DD-PBE0 on HSE06 geometries predicts that the H(i)–N(O) complex in C-type yttria (charge -1, spin 1/2, about C1 symmetry, nucleus: Y with 6 O at 2.24 to 2.39 Å, 3.78 Å from the atom with the most spin) (remark: hardly checked against measurements for such a metal; this charge is never the stable one; the orbital term is left out, and may be large; the isotropic part lacks core polarization) has an isotropic ⁸⁹Y hyperfine coupling a of -25.8 MHz and an axial ⁸⁹Y hyperfine coupling b (A∥ = a + 2b) of -2.93 MHz.